{"compound": "adsorbate-free β-Ga2O3(010)", "system": "surface Ga atom (bonded to 3 O, and to O of the adsorbate; 0.4 Å below the adsorbate-free surface's top heavy atom) beside intact adsorbed acetic acid, surface concentration Γ = 0.73 nm⁻²", "method": "PBEsol ΔSCF on r²SCAN+rVV10 geometries", "remark": "its lab check passed, but had no case like this; the surface is metastable, as it has a lower form; at best metastable, as a reacted form is lower; a bond of the surface opens", "ΔEB(Ga 2p3/2) relative to the substrate line [eV]": 0.26}
{"compound": "m-HfO2", "system": "Fe-for-Hf substitution, defect conc. 1E20/cm3, q = -2, 4 unpaired e⁻, excl. free-carrier scattering", "method": "r²SCAN + T-matrix and Boltzmann transport", "remark": "this method missed its lab check on dopants that give free carriers; leaves out scattering by the defect's spin or reorientation; the host's anharmonic force constants fit less well than usual", "average phonon-defect relaxation rate 1/τ at 1.5 THz, mass mismatch only [ns⁻¹]": 0.50, "average phonon-defect relaxation rate 1/τ at 2 THz, mass mismatch only [ns⁻¹]": 1.6, "average phonon-defect relaxation rate 1/τ at 3 THz, mass mismatch only [ns⁻¹]": 9.9, "average phonon-defect relaxation rate 1/τ at 4 THz, mass mismatch only [ns⁻¹]": 34, "average phonon-defect relaxation rate 1/τ at 6 THz, mass mismatch only [ns⁻¹]": 48, "average phonon-defect relaxation rate 1/τ at 8 THz, mass mismatch only [ns⁻¹]": 32}
{"compound": "hydroxylated m-ZrO2(-111) at a bridging OH coverage of 4.5 nm⁻²", "system": "surface Zr atom (bonded to 6 O, and to Br of the adsorbate; 1.6 Å below the adsorbate-free surface's top heavy atom) beside intact adsorbed HBr, surface concentration Γ = 0.75 nm⁻²", "method": "PBEsol ΔSCF on r²SCAN+rVV10 geometries", "remark": "its lab check passed, but had no case like this; its calibration, in a metal, may not carry over; at best metastable, as a reacted form is lower; less sure for a transition metal in a compound", "EB(Zr 3d5/2) (adsorbate-free surface E_vac = 0, calibrated to one experimental line) [eV]": 185.59}
{"compound": "second transition state in the aqueous oxidation of the Si-Si bond of Si(OH)F-Si on an edge of a ten-atom cage cut from silicon and capped with H, as on a (100) face (a cluster model of silicon) by H2O2 with NH3", "system": "3 further explicit waters, etchant at 1 mol/L, its parts already together, multistep oxidation; at this point: Si-O forms, Si-Si breaks, O-O breaks and H transfer", "method": "B3LYP-D4/C-PCM", "internuclear distance of the scissile Si–Si bond to the leaving group [Å]": 2.501, "magnitude of the imaginary vibrational frequency [cm^-1]": 332}
{"compound": "CH3CH2CH2CH2* → CH3CH2CH2CH* + H* on Al/Ru-terminated RuAl(110)", "method": "RPBE//rev-vdW-DF2", "activation energy from the adsorbed reactant [eV]": 0.24}
{"compound": "Ag at the coincidence interface of Rh(111) with β-Si3N4(0001)", "system": "one solute atom per 1.56 nm², matched at 25:3 surface cells, rotated by 30°, Si3N4 strained by 2% and 2%", "method": "r2SCAN", "remark": "not checked against measurements; an idealized interface, with no sites tried inside the Si3N4", "solute segregation energy to the lowest-energy site from a substitutional site in bulk Rh (negative if bound) [eV]": -1.00}
{"compound": "AlMe2(OiPr) adsorbed on Si(111), with one Cl on each top Si atom", "system": "coverage 0.87 × 10¹⁴ cm⁻², molecular state", "method": "r²SCAN+rVV10", "remark": "not checked against measurements; counts from the monomer, though the vapour can be largely dimers; at best metastable, as a reacted form is lower in r2SCAN+rVV10", "E_slab+ads − E_slab − E_ads,free [eV]": -0.49}
{"compound": "MgO", "space_group": "Fm-3m", "system": "Al on Mg's site next to interstitial H, charge 0, Cs symmetry, atom: the defect's H, with 4 Mg and 4 O as neighbours", "method": "r2SCAN", "on-site force constant along the stiffest axis (all other atoms fixed) [eV/Å²]": 12.4, "second-largest eigenvalue of the single-atom Hessian (all other atoms frozen) [eV/Å²]": 10.9, "smallest eigenvalue of the on-site force-constant matrix with all other atoms held fixed [eV/Å²]": 7.94, "harmonic ZPE(H) − ZPE(D) [meV]": 89}
{"compound": "one Cl atom replacing one O atom in amorphous In-Zn oxide (In:Zn atomic ratio 1:1)", "system": "site-averaged value", "method": "HISS", "remark": "a learned potential made the glass; not checked against measurements; a lower hop is often missed; one hop doesn't show how mobile it is", "minimum hopping barrier Eb of Cl in charge state +1 [eV]": 2.21}
{"compound": "the aqueous conversion of [Ce(CHO2)(H2O)7]²⁺ (dodecahedral, doublet, ligand bound by 1 carboxyl O) to [Ce(CHO2)(H2O)7]²⁺ (capped square antiprismatic, doublet, ligand bound by 2 carboxyl O)", "system": "ligand, in any protonation state: formate", "method": "r²SCAN-D4/SMD//B3LYP-D4 with no outer waters", "remark": "not checked against measurements; Ce's f orbital was held fixed, which can move it by several kJ/mol", "ΔG°(25 °C) [kJ/mol]": 4.0}
{"compound": "cubic diamond (C)", "system": "complex of a native C interstitial and a Si substitutional, charge +1, spin 1/2, about Cs symmetry, nucleus: C with 3 C at 1.30 to 1.44 Å, part of the defect and with the most spin", "method": "HSE06", "isotropic HFCC for ¹³C [MHz]": 150, "¹³C anisotropic hyperfine parameter b (A∥ = a + 2b) [MHz]": 69.4, "atomic spin population (Voronoi partitioning) [electrons]": 0.592, "s-orbital spin population in the atom's PAW sphere [electrons]": 0.032, "atomic p spin population ρp (PAW sphere) [electrons]": 0.374}
{"compound": "TaN", "space_group": "P-6m2", "system": "Br migration by the interstitial mechanism, at rest Br takes a site of N and pushes that atom out, in the slowest direction, within the (001) plane", "method": "PBEsol + harmonic transition-state theory on rescaled r²SCAN geometries and vibrations", "remark": "not checked against measurements; the small cell strains the interstitial, raising its energy; the small cell strains the saddle, raising its energy; a lower path may have been missed; most of the impurity would be trapped at vacancies, so a measured diffusivity would be lower; reaching this path from the most stable site may cost more", "log₁₀ D (D in m²/s) at 100 °C": -82.8, "log₁₀ D (D in m²/s) at 400 °C": -48.9, "log₁₀ D (D in m²/s) at 800 °C": -33.2, "activation energy for diffusion from the Arrhenius slope at 400 °C [eV]": 5.63, "log₁₀ of the diffusivity prefactor in m²/s at 400 °C": -6.7}
{"compound": "interstitially incorporated Mo in amorphous Y2O3", "system": "q = +6, EF = Eg/2 above the VBM, average of the lowest-energy sites of all cells", "method": "r2SCAN", "remark": "not checked against measurements; a learned potential made the glass; the glass settled further in some cells", "E_sol vs. bulk Mo [eV]": 2.54, "insertion energy relative to an isolated Mo atom [eV]": -3.07}
{"compound": "vapor-phase conversion of Mo(C6H6)(CO)2 into Mo(SiH2Cl)(C6H6)Cl(CO)2 via SiH2Cl2 oxidative addition", "method": "r²SCAN-D4//ωB97X-D3(BJ)", "remark": "the same calculation in ωB97M-V missed its lab check on activation energies; part of the path wasn't followed, so the barrier may be higher", "ΔH‡ (298 K, singlet path, vs. separated reactants) [kJ/mol]": -54.9}
{"compound": "ordered Hf0.5Zr0.5O2", "space_group": "Pc", "system": "complex of a native O interstitial and a Si-for-Hf substitution, polar orthorhombic phase, Hf and Zr in alternate (001) planes, charge +2, at a 4-fold site of O, C1 symmetry, local vibrational mode: the 2nd highest of 5", "method": "r2SCAN", "remark": "its lab check passed, but had no case like this", "Δω_harm (²⁸Si→³⁰Si at defect Si) [cm^-1]": -12.1, "Δω_harm (¹⁶O → ¹⁸O at an O site 1.63 Å from the defect Si) [cm^-1]": -17.7}
{"compound": "zincblende ZnO with 8.33% In and 4.17% charge-compensating vacancies on the cation sublattice", "system": "zero pressure, one Zn42In4O48 SQS", "method": "r2SCAN", "remark": "not checked against measurements", "a lattice parameter [Å]": 4.569}
{"compound": "clean Cu2O(111) surface", "system": "surface O atom (bonded to Cu, and to C and Al of the adsorbate; 1.1 Å above the adsorbate-free surface's top heavy atom) beside reacted AlMe2(OiPr) (split into C4H10AlO (on Cu and O) and CH3 (on O)), surface concentration Γ = 0.81 nm⁻²", "method": "PBEsol ΔSCF on r²SCAN+rVV10 geometries", "remark": "its lab check passed, but had no case like this; another termination may be more stable; the surface is metastable, as it has a lower form; includes a rearrangement of the slab; other products may be lower", "EB(O 1s) (adsorbate-free surface E_vac = 0, calibrated to one experimental line) [eV]": 537.21, "ΔEB(O 1s) relative to the substrate line [eV]": 1.20}
{"compound": "the reaction HCHO* → HCO* + H* on Al/Cu-terminated η2-CuAl(001) (axes b < c < a)", "method": "rev-vdW-DF2", "remark": "this method missed its lab check", "activation energy from the adsorbed reactant [eV]": 0.84, "saddle-point energy with respect to the gaseous reactant [eV]": -1.34}
{"compound": "gaseous Pt(acac)2", "system": "name: bis(acetylacetonato)platinum", "method": "G0W0@ωB97X-D3(BJ)//ωB97X-D3(BJ)", "remark": "not checked against measurements", "negative of the energy of occupied level 25 relative to vacuum, counted from the highest, degenerate levels grouped [eV]": 18.5, "negative of the energy of occupied level 26 relative to vacuum, counted from the highest, degenerate levels grouped [eV]": 19.3, "negative of the energy of occupied level 27 relative to vacuum, counted from the highest, degenerate levels grouped [eV]": 22.6, "negative of the energy of occupied level 28 relative to vacuum, counted from the highest, degenerate levels grouped [eV]": 23.9, "negative of the energy of occupied level 29 relative to vacuum, counted from the highest, degenerate levels grouped [eV]": 24.6, "negative of the energy of occupied level 30 relative to vacuum, counted from the highest, degenerate levels grouped [eV]": 31.6}
{"compound": "rutile SnO2", "space_group": "P42/mnm", "system": "Ni-for-Sn substitution, charge -2, spin 1, about D2h symmetry, nucleus: O with 3 Sn at 2.04 to 2.09 Å, 4.69 Å from the atom with the most spin, mean of 2 alike", "method": "r²SCAN on HSE06 geometries", "¹⁷O quadrupole coupling constant [MHz]": 6.15, "atomic spin population (Voronoi partitioning) [electrons]": 0.005}
{"compound": "reaction Ir(MeCp)(cod)* → Ir(cod)* + (MeCp)* on Ir(111) precovered with 5.6 NH per nm²", "system": "1.61 nm² cell, cod: 1,5-cyclooctadiene", "method": "RPBE//rev-vdW-DF2", "remark": "the layer has a lower arrangement that the search missed; the search may have missed a lower arrangement of the layer; DFT didn't follow the whole path", "saddle-point energy with respect to the gaseous reactant [eV]": 3.04}
{"compound": "β-Si3N4(0001) with surface group densities of 6.0 nm⁻² for OH and 6.0 nm⁻² for NH", "system": "etch step (*N)2SiF2 + HF(g) → (*N)SiF3 + *NH (HF breaking the Si-N back bond; once the site has reacted with 1 HF; the site also has a dative bond to *NH2), 1.50 nm² slab model", "method": "HSE06-D3(BJ)//r²SCAN+rVV10", "remark": "not checked against measurements; other bonds change too; the surface is metastable, as it has a lower form", "ΔEr for the best of the sites examined (separated reactants to product) [eV]": -1.58}
{"compound": "Si-N cleavage reaction in the SiN_x wet etch by aqueous H3PO4 (model cluster SiF3-NHSi(NH2)3)", "system": "explicit solvation by 3 further H2O, 1 mol/L etchant, second pathway other than the lowest identified, proceeding associatively", "method": "ωB97M-V/SMD//B3LYP-D4", "remark": "this method missed its lab check; ωB97M-V's Si-N barriers are far below those from measured etch rates", "Gibbs energy of activation at 25 °C taken as the largest increase from the reactants or any preceding minimum [kJ/mol]": 40.5}
{"compound": "bare Rh(111)", "system": "C atom (in C5H5; bonded to H and 2 C, and to Rh of the surface; one of 5 alike) of reacted RuCp2 (split into C5H5Ru (on Rh) and C5H5 (on Rh)), coverage 1.01 per nm²", "method": "r²SCAN on r²SCAN+rVV10 geometries", "remark": "other products may be lower", "Bader effective charge of carbon in the ground state [e]": -0.10, "q_Bader(C) with the core hole (hole charge included) [e]": -1.17, "adsorbate Bader electron gain in the core-hole state (overstates charge transfer)": 0.87, "range of initial-state C 1s core-level shifts among like atoms (max − min) [eV]": 0.33}
{"compound": "MoC", "space_group": "P-6m2", "system": "vacancy-mediated migration of In, on the Mo sublattice, in a pair with one Mo vacancy", "method": "optB86b-vdW on r²SCAN geometries", "remark": "the same calculation in r2SCAN missed its lab check", "extrinsic diffusion activation energy (fixed vacancy concentration) [eV]": 2.80}
{"compound": "SiClN(CH3)2 adsorbed on Co/Si-terminated CoSi2(110)", "method": "rev-vdW-DF2", "Bader net charge Q_ads [e]": -0.26, "change in work function due to adsorption of one adsorbate per 1.21 nm² [eV]": -0.55, "largest harmonic frequency of the adsorbed species [cm^-1]": 3017}
{"compound": "adsorbed AlH(CH3) on CoAl(110) (mixed Al/Co termination, CH2CHCH2 precoverage 3.3 nm⁻²)", "system": "lateral cell area: 0.91 nm²", "method": "optB88-vdW//rev-vdW-DF2", "remark": "the same calculation in rev-vdW-DF2 missed its lab check on clean surfaces", "formation energy referenced to solid aluminum and CH4 gas [eV]": -1.55, "change in E_ads with respect to the pristine surface (positive = less strongly bound) [eV]": 0.03}
{"compound": "the reaction SiH3Cl* → SiH2Cl* + H* on Si-terminated Mo3Si(110) precovered with 5.9 I per nm²", "system": "1.35 nm² cell", "method": "RPBE//rev-vdW-DF2", "remark": "the layer rearranges into a higher form than its reference, and a lower one may exist; getting through the layer probably has a higher barrier", "reverse activation barrier from the separately adsorbed products [eV]": 0.03, "saddle-point energy with respect to the gaseous reactant [eV]": 1.52}
{"compound": "decomposition of surface-bound SiH3N(CH3)2 to surface-bound SiH2N(CH3)2 and H on Si-terminated PtSi(011) (b < a < c) bearing an F precoverage of 5.1 per nm²", "system": "lateral cell area: 1.58 nm²", "method": "harmonic transition-state theory on optB88-vdW//rev-vdW-DF2", "remark": "the same calculation in rev-vdW-DF2 missed its lab check on clean surfaces' barriers; the surface itself rearranges; the layer rearranges into a higher form than its reference, and a lower one may exist; any barrier to entering the layer is left out; DFT didn't follow the whole path; may be too fast, as any rise to the separated fragments isn't counted", "log10 γ (reaction probability per gas-phase collision with the surface, no blocking by the layer, 300 °C)": -3.2}
{"compound": "wurtzite ZnO(0001) sandwiched between short-circuited Re(0001) electrodes", "system": "8 cation planes thick, hcp Re strained to fit the film, single domain, planes counted from the interface that the polarization points away from", "method": "r²SCAN+rVV10", "remark": "not checked against measurements; an interface reacted", "out-of-plane polar off-centering of cations relative to anions in cation plane 7 [Å]": 0.64, "out-of-plane polar off-centering of cations relative to anions in cation plane 8 [Å]": 0.70}
{"compound": "vacant O site in amorphous In–Ga oxide (In:Ga = 1:5)", "system": "site-averaged value", "method": "HSE06", "remark": "a learned potential made the glass; not checked against measurements; the RPA puts such levels lower in energy", "E_CBM - E(2+/0) [eV]": 0.11}
{"compound": "zinc-blende GaAs", "space_group": "F-43m", "system": "Ir on Ga's site, charge 0, spin 1, about Cs symmetry, nucleus: As with 1 Ir at 2.40 Å and 3 Ga at 2.45 to 2.49 Å, 2.4 Å from the atom with the most spin, mean of 2 alike", "method": "HSE06", "remark": "the ground state is unsure", "CQ(⁷⁵As) [MHz]": 26.8, "η": 0.87, "atomic spin population (Voronoi partitioning) [electrons]": 0.130, "s-orbital spin population in the atom's PAW sphere [electrons]": 0.006, "atomic p spin population ρp (PAW sphere) [electrons]": 0.043, "integrated d spin density inside the atomic PAW sphere [electrons]": 0.006}